DFT results

compound & symmetry & case & theory & remark & result \\
\hline
ionizing collision of an electron with a free GaH$_{2}$(NH$_{2}$) molecule producing GaH(NH$_{2}$) + H⁺ + 2e & - & - & PBE0-D3(BJ)//ωB97X-D3(BJ) & not checked against measurements & thermochemical onset at 0 K 16.98 eV \\
hydroxylated monoclinic HfO$_{2}$(-111) slab carrying 2.3 terminal OH groups, 2.3 bridging OH groups and 2.3 H$_{2}$O molecules per square nanometer of surface & - & C atom (in CHO2; bonded to H and 2 O) of reacted HCOOH (split into CHO2 (on Hf) and H (on O)), coverage 0.76 per nm² & r²SCAN+rVV10 & other products may be lower & d(C–H) 1.10 Å; shortest C–O bond length 1.25 Å; maximum bond distance r$_{max}$(C–O) 1.26 Å; height above the topmost non-hydrogen atom of the adsorbate-free surface 1.2 Å \\
(2×1)-reconstructed Si(100) surface with each dimer atom capped by one H & - & surface Si atom (bonded to H and 2 Si, and to Al of the adsorbate; 0.2 Å above the adsorbate-free surface's top heavy atom) beside reacted AlMe2(OiPr) (inserted into a surface Si-Si bond), coverage 0.85 per nm² & r²SCAN on r²SCAN+rVV10 geometries & other products may be lower & Si Bader charge (ground state) 0.26 e; Bader atomic charge q(Si) in the core-hole final state, hole charge counted -0.84 e \\
adsorbate-free Mo(110) & - & C atom (in C5MoO5; bonded to O and Mo, and to 3 Mo of the surface; one of 3 alike) of the adsorbed product of the step Mo(CO)6 → Mo(CO)5* + CO*, coverage 0.89 per nm² & r²SCAN ΔSCF on r²SCAN+rVV10 geometries & its lab check passed, but had no case like this; the product may have lower forms & E$_{B}$(C 1s) (E$_{F}$ = 0, calibrated to one experimental line) 284.57 eV \\
dissociation of adsorbed SiCH3 into adsorbed CH3 and Si on W(110) & - & - & harmonic transition-state theory on optB88-vdW//rev-vdW-DF2 & the same calculation in rev-vdW-DF2 missed its lab check on barriers & log₁₀ of the forward rate constant k$_{f}$ (s⁻¹) at 200 °C -0.3; log₁₀ of the forward rate constant k$_{f}$ (s⁻¹) at 300 °C 1.9; log₁₀ of the forward rate constant k$_{f}$ (s⁻¹) at 400 °C 3.4; 300 °C reverse rate constant per site at unit coverages, log10(k/s⁻¹) 3.4 \\
4H-SiC & - & interstitial Ta atom, in its lowest form at each charge & DD-r²SCAN & not checked against measurements & lowest eigenvalue of the elastic dipole tensor in charge state +1, with the Fermi level at the VBM (positive for lattice expansion) 24.7 eV; P$_{2}$ (principal elastic dipole components ordered P$_{1}$ ≤ P$_{2}$ ≤ P$_{3}$, positive = expansive), q = +1, E$_{F}$ = E$_{VBM}$ 26.5 eV; maximum eigenvalue of the elastic dipole tensor P$_{ij}$ for q = +1 and E$_{F}$ = E$_{VBM}$ (positive = expansive) 29.9 eV \\
first transition state in the aqueous cleavage of the Zn-O bond of Zn(OH)(H2O)2-OIn(OH)2(H2O) (a cluster model of an oxide of In, Ga, Zn or Sn, such as IGZO or ITO) by H3PO4 & - & 3 further explicit waters, etchant at 1 mol/L, a path on which the metal first binds the new group; at this point: Zn-O forms & ωB97M-V/SMD//B3LYP-D4 & - & Wiberg bond index of the Zn–O bond to the leaving group 0.17; intrinsic atomic orbital (IAO) charge on the Zn center 1.57 e; partial charge on the leaving oxygen from intrinsic atomic orbital analysis -1.02 e; Wiberg index for the partially formed Zn-O bond 0.04 \\
WCl$_{5}$ adsorbate on a clean TiN(100) substrate & - & coverage 0.86 per nm², intact & r²SCAN+rVV10 & - & length of the shortest adsorbate-to-surface Cl-Ti bond 2.42 Å; length of the shortest adsorbate-to-surface W-N bond 2.15 Å; largest Δd(W-Cl) on adsorption 0.192 Å \\
La$_{4}$B$_{4}$Cl$_{5}$ & C2/m, monoclinic & r2SCAN structure, axes b < c < a & r²SCAN + SOC + Boltzmann transport with a constant mean free path & the same calculation in r2SCAN missed its lab check; may not be converged; so anisotropic that a polycrystal's value can lie far from the mean; numerically unsure, as it hardly conducts in one direction & 295 K ordinary Hall coeff. (low field, avg. over directions, − for electrons, + for holes) 162 ×10⁻¹⁰ m³/C \\
single Fe atom on freestanding 1T-ZrS$_{2}$ monolayer with one S vacancy in the top S layer & - & where it lands from above, in a periodic sheet of 47 atoms & r²SCAN+rVV10 & - & HOMO energy referenced to vacuum at the atom-bearing face -5.25 eV; LUMO energy relative to the vacuum level on the atom's side -5.12 eV \\
gaseous AlPhCl2 & - & - & PBE0-D3(BJ) & - & d(Al-C), centre to ligand 1.918 Å; d(Al-Cl), centre to ligand 2.088 Å; IAO partial charge of the central Al atom 1.04 e; q$_{Bader}$(Al), central atom 2.35 e \\
a-SiO$_{2}$ slab carrying 1.4 free OH per nm² of surface & - & etch step (*O)2SiF2 + HF(g) → (*O)SiF3 + *OH (HF breaking the Si-O back bond, with a neighbouring group of the surface as the proton's relay; once the site has reacted with 1 HF), at the Si that starts bonded to F at 1.58, F at 1.58, O at 1.59 and O at 1.60 Å, whose 1.60 Å bond breaks, 1.45 nm² cell & HSE06-D3(BJ)//r²SCAN+rVV10 with a ωB97M-V cluster correction & not checked against measurements; one patch of a glass that a learned potential made; one site of one small amorphous model; the surface is metastable, as it has a lower form & reactant adsorption energy (negative if bound) -0.40 eV \\
amorphous In-Ga-Zn-O (In:Ga:Zn = 4:2:3) & - & O atom (bonded to 4 In; 3.72 Å from the defect) at an O vacancy holding one H (charge -1; as H on metal; the missing O was bonded to 2 In and 2 Zn; nearest metals Zn at 1.8 Å, Zn at 1.9 Å, In at 2.1 Å, In at 2.5 Å and Zn at 3.6 Å) & r²SCAN & such values missed their lab check; a learned potential made the glass; it may ionize in a larger cell; metals trap two of the electrons, and in HSE06 such forms are almost never as stable as charge +1 & ¹⁷O quadrupole coupling C_Q (eQV_zz/h) -1.59 MHz; EFG asymmetry parameter η 0.23 \\
SiH$_{2}$(GeH$_{3}$)-GeH$_{3}$ + HO$_{2}$⁻ reaction in aqueous solution (Si–Ge bond oxidation, SiGe cluster model) & - & 3 further explicit waters, etchant at 1 mol/L, multistep oxidation & LC-ωPBE-D3(BJ)/SMD//B3LYP-D4 & this method missed its lab check; the change with temperature is unreliable; ωB97M-V's barriers for Ge and SiGe are far above those from measured etch rates & log10 of the per-bond transition state theory rate in s⁻¹ at 80 °C in 1 M etchant -1.1 \\
gas-phase dissociative ionization e⁻ + MoCpH(CO) → MoH(CO) + Cp⁺ + 2 e⁻ & - & - & PBE0-D3(BJ)//ωB97X-D3(BJ) & not checked against measurements & thermochemical onset at 0 K 12.14 eV \\
amorphous Ta2O5 with 4.7 OH per nm² & - & bis(ethylcyclopentadienyl)ruthenium adsorbed on a full inhibitor layer of (dimethylamino)trimethylsilane (bound by SiMe3(NMe2) + H* → SiC3H9* + C2H7N; 3.9 per nm²), 1.27 nm² cell & r²SCAN+rVV10 & crowded by its periodic images; one patch of a glass that a learned potential made; the slab has a lower form & nearest molecule-to-inhibitor H-H distance 2.22 Å; vertical position of the precursor's Ru atom relative to the topmost non-hydrogen atom of the unperturbed layer, positive above 1.8 Å; q$_{Bader}$ of the adsorbed molecule 0.00 e \\
gas-phase dissociative ionization e⁻ + BH2(NHtBu) → BH(NHtBu) + H⁺ + 2 e⁻ & - & - & r²SCAN-D4//ωB97X-D3(BJ) & not checked against measurements & thermochemical onset at 0 K 17.85 eV \\
two-atom system of uncharged Ne and Sc in free space & - & lowest electronic state found, positive if the Sc end is positive & scalar-relativistic r²SCAN & - & dipole moment with the atoms 0.9 Å apart -0.21 D; dipole moment with the atoms 1 Å apart -1.00 D; dipole moment with the atoms 1.1 Å apart -1.40 D; dipole moment with the atoms 1.2 Å apart -1.53 D; dipole moment with the atoms 1.3 Å apart -1.57 D; dipole moment with the atoms 1.4 Å apart -1.63 D \\
CO adlayer on the Al-terminated θ-CuAl$_{2}$(001) surface & - & 1.46 nm² cell & r²SCAN+rVV10//rev-vdW-DF2 & not checked against measurements; the surface itself rearranges; may be too high, as it was run without spin & average chemisorption or physisorption energy per adsorbate at 17.1 per nm², negative if bound -0.70 eV \\
clean ruthenium (0001) surface & - & pivalic acid adsorbed, 1.01 nm² cell & rev-vdW-DF2//r²SCAN+rVV10 & this method missed its lab check on desorption & molecular ΔE$_{ads}$ (negative for binding) -1.05 eV \\
180° domain boundary on (10-10) in wurtzite MgS & - & the zigzag inversion boundary IDB*, at -3% biaxial strain across the polar axis & r²SCAN+rVV10 & not checked against measurements & domain wall energy 115.1 mJ/m²; barrier to domain-wall propagation by one step, whole wall moving together 271.5 mJ/m²; activationless field for motion of the whole domain wall at 0 K 27 MV/cm; polarization difference across the domain wall 123.0 μC/cm² \\
V(SiH$_{3}$)Cl$_{2}$⁻ formation by electron attachment to gas-phase V(SiH$_{3}$)Cl$_{3}$ with loss of a neutral chlorine atom & - & - & ωB97M-V//ωB97X-D3(BJ) & not checked against measurements; unsure, as CCSD(T) disagrees & thermochemical onset at 0 K 0.48 eV \\
IrF$_{2}$* + H* → IrF* + HF* on the Si-terminated IrSi(011) surface (b < a < c) & - & - & RPBE//rev-vdW-DF2 & this method puts whole depositions too far uphill & reaction energy relative to isolated adsorbed species, without coadsorbate interactions -0.28 eV \\
single Kr atom on freestanding pristine hexagonal 2L-SiO$_{2}$ & - & - & RPBE-D3(0) on r²SCAN+rVV10 geometries & r2SCAN+rVV10 missed its lab check on the few such cases measured & E$_{ads}$ (physisorption, negative = bound) -0.128 eV; energy in the potential well inside the pore with respect to the isolated gas species 0.52 eV \\
the aqueous reaction CH3COOH + Si(OH)(OSiH3)3 → Si(OSiH3)3(OC(O)(CH3)) + H2O & - & undissociated molecules at 1 mol/L in pure water, no explicit solvent & LC-ωPBE-D3(BJ)/SMD//B3LYP-D4 & checked against only a few measurements & ΔG of reaction (25 °C) 22.1 kJ/mol \\
Hf$_{0.5}$Zr$_{0.5}$O$_{2}$:Sb (Pca2₁, 12.5% cation-site substitution, 3.12% of O sites vacant for charge balance) & - & stress-free, one quasi-random Hf14Zr14Sb4O62 cell & r²SCAN+rVV10 & - & CN_eff(O) 3.2; average bond distance of O to its bonded neighbors 2.130 Å \\
amorphous InGaZnO4 of low density (5.53 g/cm³) & - & In atom (bonded to 4 O; to 5 O without the defect; 2.42 Å from the defect) at an O vacancy (charge +2; the missing O was bonded to 1 In, 2 Ga and 1 Zn; nearest metals In at 2.4 Å, Ga at 2.5 Å, Zn at 2.5 Å, Ga at 2.7 Å and Ga at 3.3 Å) & HSE06 on r²SCAN geometries & such values missed their lab check, which had only other elements; a learned potential made the glass & quadrupole coupling constant C_Q of ¹¹⁵In -315 MHz \\
an adlayer of atomic Co on Al/Co-terminated CoAl(110) & - & 0.91 nm² cell & rev-vdW-DF2 & not checked against measurements; the program warned about an electronic state & ΔE$_{f}$ per adsorbate at 1.1 nm^-2 vs. Co(s), mean 0.96 eV \\
otherwise H-covered Si(110) & - & reaction B2H6(g) → BH3* + BH3(g) (dissociative adsorption) at two bonded surface atoms (bare Ge and bare Ge), 1.25 nm² cell & RPBE//r²SCAN+rVV10 & r2SCAN+rVV10 missed its lab check on barriers; the products lie above the transition state; the saddle covers only part of the step & activation barrier relative to the adsorbed state 0.90 eV; ΔE‡ measured from the infinitely separated reactants 1.09 eV; overall activation energy, largest rise from any state to a later one, with desorption included 1.27 eV \\
layered hexagonal (held flat) Ga0.75Sc0.25N with compensating vacancies on 4.17% of the cation sites and compensating vacancies on 4.17% of the N sites & - & stress-free, one quasi-random Ga34Sc12N46 cell & r²SCAN+rVV10 & - & cell volume divided by the number of cation sites 22.84 Å3; unit-cell c/a ratio 1.336 \\
AlN(0001) with a mixed 3:1 NH$_{2}$:NH$_{3}$ termination, one group on every top Al atom & - & reaction N-H* + HfCp2Cl2 → N-Hf(C5H5)2Cl* + HCl (HfCp2Cl2 = dichlorobis(cyclopentadienyl)hafnium), 1.00 nm² cell & ωB97M-V//r²SCAN+rVV10 & not checked against measurements; crowded by its periodic images; the polar slab has an unscreened field & ΔE$_{rxn}$ (separated reactants → separated products) 1.23 eV \\
GaAs & - & Re-for-Ga substitution, neutral, 1e20 defects/cm³ & PBEsol (partly with r²SCAN force constants) + T-matrix and Boltzmann transport & the same calculation in r2SCAN missed its lab check; from a small supercell, whose images affect the defect strongly & κ$_{lat}$ at 300 K with boundary scattering (L = 20 nm) 5.15 W/(m·K); κ$_{lat}$ at 300 K with boundary scattering (L = 100 nm) 9.97 W/(m·K); κ$_{lat}$ at 300 K with boundary scattering (L = 1000 nm) 16.9 W/(m·K) \\